ZnBr2 in I-42d by HSE06 → E_f -1.10 eV per atom [observed: ZnBr2 (I41/acd): formation enthalpy -328 kJ/mol (298 K)]
Cu₄MnTe₄ in I-42m, tetragonal by PBEsol+DMFT → maximum dynamically screened moment of a d shell in the paramagnetic state 3.815 μ_B, largest unscreened (instantaneous) d-shell local moment 3.925 μ_B
BaCaAu2 in Fm-3m by MS0 → electronic density of states near the Fermi level (within about 0.2 eV) 0.625 states/eV per atom, average Fermi velocity 6.007 10⁵ m/s
Au₂Cu in I4/mmm, tetragonal by PBEsol (remark: doubtful: the cells may differ in a second way, such as a distortion that only some of them made, so their differences needn't come from the stated change) → electronic density of states near the Fermi level (within about 0.4 eV) 0.283 states/eV per atom
BaPd₂Ga in Pmmn, orthorhombic, neutral V(Ba) defect, 32-site supercell, all Δμ = 0 relative to the elemental phases by r²SCAN → defect formation enthalpy ΔHf 3.22 eV
Mg₂Y₃ in P4/mmm, tetragonal, neutral Y(Mg) defect (site 1 of 2), calculated in a cell of 40 atoms by r²SCAN+SOC → electronic density of states near the Fermi level (within about 0.4 eV) 1.188 states/eV per atom
Zn₂HfO₄ in Pbam, orthorhombic by SevenNet-0 (machine-learned potential) → Hill-averaged shear modulus GH 57.74 GPa, Young's modulus (Voigt–Reuss–Hill average) 153.5 GPa, Hill-averaged Poisson ratio 0.329, polycrystalline P-wave velocity 5.561 km/s, shear sound speed (polycrystalline) 2.808 km/s, elastic Debye temperature θD 408.4 K
Ni2AgSn in Ama2 by r²SCAN → electronic density of states near the Fermi level (within about 0.2 eV) 0.619 states/eV per atom
NbPd14Ag in P4/mmm, neutral Pd vacancy (site 3 of 5), 32-atom cell, from the pure elements by vdW-DF (remark: doubtful: it includes the strain energy of another functional's geometry) → defect formation enthalpy ΔHf 0.89 eV
ordered Sn₀.₂₅Si₀.₂₅Ge₀.₅ in P3m1, trigonal by r²SCAN → length of lattice vector a 4.110 Å, lattice parameter c 27.23 Å
Pt3Cu in P4/mmm, (110) surface, 9.7 Å film by HISS → work function 5.58 eV
Ga₆P₅Sb in Cm, monoclinic by HSE06 → length of lattice vector a 6.806 Å, cell length b 11.79 Å, lattice parameter c 6.879 Å, ρ_calc 4.425 g/cc, ⟨dNN⟩ 2.332 Å, β (conventional cell) 109.1 degrees
InGa₂AlSb₄ in I-42m, tetragonal, neutral Hᵢ defect, 32-site supercell, all Δμ = 0 relative to the elemental phases by PBEsol → defect formation enthalpy ΔHf 1.21 eV
ordered Mg₁.₅Zn₀.₅Au(101) surface in P4/mmm, tetragonal, 9.4 Å thick film by PBEsol → surface energy 1.16 J/m²
ordered Hf₁.₅Ti₀.₅Pd(110) surface in P4mm, tetragonal, 9.1 Å thick film by PBEsol → surface energy 2.06 J/m²
In4Ga3P3As4 in Cm, neutral Ga-on-As antisite (site 1 of 4), 42-atom cell, from the pure elements by PET-OMat-S (machine-learned potential) → defect formation enthalpy ΔHf 1.71 eV
Au₅CuBi₄ in I4, tetragonal by MACE-MPA-0 (machine-learned potential) → V/N 23.3 Å^3/atom
Hf₃S₂Se₂Te₂ in C2, monoclinic, 2D sheet, 2 layers thick by HSE06+D3 → energy of cleavage 0.24 J/m²
Ba₄SrInGa₅ in P-6m2, hexagonal, Si(Ga) defect (3-fold site), site fraction 1/20 by r²SCAN → length of lattice vector a 5.990 Å, lattice parameter c 10.88 Å, mean dopant–neighbour distance over the 3 closest atoms 2.609 Å, volumetric strain based on volume per atom -0.544 %
rhombohedral strontium monouranate by PBEsol → ε(0) 20.1
TiCu2Al in Fm-3m by revTPSS → electronic density of states near the Fermi level (within about 0.4 eV) 0.457 states/eV per atom
In2GaTeSe2, sheet by LDA (remark: doubtful) → IP 5.62 eV
1T-tantalum disulphide, I(S) defect, with 12.5% iodine by LAK → electronic density of states near the Fermi level (within about 0.4 eV) 0.485 states/eV per atom
CoPtNiAl in R3m, rhombohedral by EAM (force field) (remark: doubtful: it relaxed to a cell whose proportions differ from the given one's by over 8%) → lowest ω_opt(Γ) (< 0 if imaginary) 65.80 cm⁻¹